Simulation summary

## huntite-type terbium iron borate, (112̄3) surface plane, top layer O, then 3 O, from the bulk band edges
r²SCAN+U results
remark: 4f levels left out
EA: 4.5 eV

## Ba₄In₂Te₂S₅ (space group P4/mbm, tetragonal), (001) surface plane, top layer a half layer of Te, then In, from the bulk band edges
r²SCAN+rVV10 results
EA: 3.9 eV

## Cu₃GaAl₂Se₆ (space group C2, monoclinic), (111) surface plane, top layer 3 Cu, then 3 Se, 3 Cu, 3 Se and Ga₂Al, from the bulk band edges
HSE results
EA: 3.8 eV

## Ba₂CoRuO₆ (space group C2/m, monoclinic), (110) surface plane, top layer a half layer of Co, then Ba, from the bulk band edges
HSE results
EA: 2.6 eV

## NaDySe₂ (space group R3̄m, rhombohedral), (101̄4) surface plane, top layer NaDySe₂, then NaDySe₂, from the bulk band edges
HSE results
remark: 4f levels left out
EA: 2.9 eV

## CsUO₂(SeO₃)Cl (space group P2₁/c, monoclinic), (001) surface plane, top layer O, then Cs, from the bulk band edges
HSE results
EA: 3.3 eV

## cubic K2TeCl6 (space group Fm-3m), (311) surface, ending in Cl (out of KCl3) over KCl2 (out of KCl3) and Te, from the bulk band edges
r²SCAN+rVV10 results
EA: 4.0 eV

## VFe₄AlSi₂ (space group R3̄m, rhombohedral), (0001) surface plane, top layer a half layer of Fe, then Al, from the bulk band edges
HSE results
EA: 3.2 eV

## Bi₄As₂S₃ (space group P3̄m1, trigonal), (0001) surface plane, top layer S, then Bi, from the bulk band edges
r²SCAN+rVV10 results
EA: 5.3 eV

## cesium sulfamate (space group P2₁/c, monoclinic), (001) surface plane, top layer a half layer of H, then HO, from the bulk band edges
r²SCAN results
EA: 0.2 eV

## Bi₂GeTe₄ (space group R3̄m, rhombohedral), (0001) surface plane, top layer Te, then Bi, from the bulk band edges
r²SCAN+rVV10 results
EA: 4.3 eV

## BaSm₂S₄ (space group Pnma, orthorhombic), (001) surface plane, top layer S, then S and Ba, from the bulk band edges
r²SCAN+rVV10 results
remark: 4f levels left out
EA: 4.0 eV

## Ba₂GeS₄ (space group Pnma, orthorhombic), (001) surface plane, top layer Ba, then 2 S, from the bulk band edges
r²SCAN+rVV10 results
EA: 2.1 eV

## monticellite (calcium magnesium orthosilicate), (100) surface plane, top layer Ca, then 2 O, from the bulk band edges
r²SCAN results
EA: -1.3 eV

## CuMnCrO4 (space group Imma), (110) surface, ending in half a plane of Cu over 2 O, from the bulk band edges
r²SCAN results
EA: 4.1 eV

## YSbF₈ (space group P2₁/m, monoclinic), (100) surface plane, top layer F, then a half layer of F and Sb, from the bulk band edges
r²SCAN results
EA: 5.3 eV